Computed values

compound & case & method & remark & ΔE for moving the solute from its most stable bulk Rh site to the segregation site (negative = downhill) [eV] \\
\hline
Mo diffusion along the coincidence interface of Rh(111) with Si-terminated 3C-SiC(111) & matched at 4:3 surface cells, rotated by 30°, SiC strained by 0.7% and 0.7% & GGA-PBEsol & the same calculation in r2SCAN missed its lab check; an idealized interface & -0.07 \\
Pt grain-boundary diffusion in fcc Rh along the Σ5 (210)[001] symmetric tilt boundary & - & RPBE & the same calculation in r2SCAN missed its lab check & -0.25 \\
C diffusion along the coincidence interface of Rh(111) with two sheets of graphene & matched at 13:16 surface cells, rotated by 13.9°, graphene strained by -1.6% and -1.6% & r2SCAN+rVV10 & the same calculation in r2SCAN missed its lab check; an idealized interface & -0.46 \\
Si diffusion along the coincidence interface of Rh(111) with N-terminated WC-type TaN(0001) & matched at 16:13 surface cells, rotated by 13.9°, TaN strained by 1.5% and 1.5% & RPBE & the same calculation in r2SCAN missed its lab check; an idealized interface & -0.30 \\
diffusion of F along the Rh(111)–α-Al2O3(0001) coincidence boundary, Al2O3 being Al-terminated & matched at 3:1 surface cells, rotated by 30°, Al2O3 strained by -2.2% and -2.2% & GGA-PBEsol & the same calculation in r2SCAN missed its lab check; an idealized interface; some host atoms leave their sites in the lowest form; the cell's two interfaces act on each other across the thin layer & -2.52 \\